{"formula": "CrSnO4", "sg": "I-4m2", "case": "neutral chromium interstitial (Cr(i)), 30-atom cell", "xc": "optB88-vdW", "DOS within ~0.4 eV of E_F [states/eV per atom]": 0.220, "near-E_F spin polarization [%]": 98.02, "total magnetic moment per cell [μ_B]": 16, "maximum spin magnetic moment on a single atom [μ_B]": 2.995}
{"formula": "HfPd2In", "sg": "P4/mmm", "case": "magnesium on the indium site (Mg(In)), under +1.6% of biaxial strain in the (001) plane (on the ordered crystal's own axes), 1 in 8", "xc": "DFT (r2SCAN)", "DOS within ~0.4 eV of E_F [states/eV per atom]": 0.491}
{"formula": "LaAuO", "sg": "R-3m", "case": "(11-20) face, 8.1 Å film", "xc": "hybrid DFT (HSE06)", "conduction band minimum below the vacuum level [eV]": 2.57}
{"formula": "AuInTe2", "sg": "P21", "case": "(100) face, 13.7 Å film", "xc": "DFT-PBEsol", "average distance from each atom to its closest neighbor [Å]": 2.664, "height difference between the highest and lowest nuclei in the film [Å]": 10.79, "minimum nearest-neighbour distance [Å]": 2.593}
{"formula": "Rb2PdH2", "sg": "I4/mmm", "case": "(110) face, 9.0 Å film", "xc": "DFT (r2SCAN)", "height difference between the highest and lowest nuclei in the film [Å]": 6.086, "minimum nearest-neighbour distance [Å]": 1.689}
{"formula": "La2CoPtGe4", "sg": "Amm2", "case": "(010) surface, 8.6 Å film", "xc": "DFT (r2SCAN)", "vacuum work function [eV]": 3.70}
{"formula": "In2Sn5", "sg": "Immm", "case": "(010) face, 11.2 Å film", "xc": "hybrid DFT (HSE06)", "remark": "doubtful: it includes the strain energy of another functional's geometry", "surface energy [J m-2]": 0.34}
{"formula": "Ho2CF2", "sg": "P-3m1", "case": "(11-20) face, 7.2 Å film", "xc": "DFT-PBEsol", "maximum spin magnetic moment on a single atom [μ_B]": 3.773}
{"formula": "TaW4Si10", "sg": "I4/mmm", "case": "Re substituting for W (site 1 of 2), 12.5% Re", "xc": "hybrid DFT (HSE06)", "DOS within ~0.4 eV of E_F [states/eV per atom]": 0.117}
{"formula": "VPd2", "case": "(100) surface slab, about 12 Å thick, with Pt for the outermost Pd", "xc": "DFT (r2SCAN)", "DOS within ~0.2 eV of E_F [states/eV per atom]": 0.906}
{"formula": "HgZn2S3", "sg": "R3m", "case": "Al substituting for Zn (site 1 of 2), 1 in 8", "xc": "r2SCAN+rVV10", "substitutional energy [eV]": 0.46}
{"formula": "Rb2CdO2", "sg": "Pbcn", "case": "(001) face, 9.4 Å film", "xc": "DFT-PBEsol", "ionization potential [eV]": 3.22}